DFT results

MoO9W2 (space group P-3m1) was studied in PBE (remark: doubtful: it includes the strain energy of another functional's geometry), where its ΔH_mix relative to WO3 (Pm-3m) and MoO3 (Pm-3m) equals 1.917 meV/atom.